Task: estimate the HSE06 result for rhombohedral InGaAl3N5 (R3m).
Answer: theoretical widest gap near the Fermi level 2.339 eV and theoretical gap between filled and empty levels 2.339 eV